formula	symmetry	functional	remark	average altermagnetic spin splitting (HSE06) [eV]
FeVO2(OH)2	Fdd2	a study of an altermagnet's splitting in HSE06 (with r²SCAN's k-mesh correction)	from a coarse k-mesh	0.029
Ba2LaRuO6	C2/m	a test of r²SCAN's magnetic order (no splitting calculated)	-	0.000
RbFeF₄	P4/mmm, No. 123	a test of r²SCAN+U's magnetic order (no splitting calculated)	-	0.000
CrOsO₄	P2₁2₁2, No. 18	a test of r²SCAN+U's magnetic order (no splitting calculated)	-	0.000
CrPO4	Imma	a test of r²SCAN+U's magnetic order (no splitting calculated)	-	0.000
RbRuF6	R-3	a test of r²SCAN+rVV10's magnetic order (no splitting calculated)	-	0.000
RbCoF₄	C2/c, No. 15	a study of an altermagnet's splitting in HSE06 (with r²SCAN+U's k-mesh correction)	from a coarse k-mesh	0.021
ZnMn₂O₄	I4₁/amd, No. 141	a study of an altermagnet's splitting in HSE06 (with r²SCAN's k-mesh correction)	from a coarse k-mesh	0.073
OsF₅	C222₁, No. 20	a study of an altermagnet's splitting in HSE06 (with r²SCAN+rVV10's k-mesh correction)	-	0.014
LiMnS2	Pnnm	a test of r²SCAN+rVV10's magnetic order (no splitting calculated)	-	0.000
CsNiCrF₆	Imma, No. 74	a study of an altermagnet's splitting in HSE06 (with r²SCAN+U's k-mesh correction)	-	0.033
Li₂CoS₂	I2₁2₁2₁, No. 24	a study of an altermagnet's splitting in HSE06 (with r²SCAN's k-mesh correction)	-	0.041
CrVO₄	I4₁md, No. 109	a test of r²SCAN+U's magnetic order (no splitting calculated)	-	0.000
Rb₂FeO₄	Pnma, No. 62	a test of r²SCAN+U's magnetic order (no splitting calculated)	-	0.000
TlFeF₄	C2/c, No. 15	a study of an altermagnet's splitting in HSE06 (with r²SCAN+U's k-mesh correction)	-	0.067
LiTiVO₄	Imma, No. 74	a test of r²SCAN+U's magnetic order (no splitting calculated)	-	0.000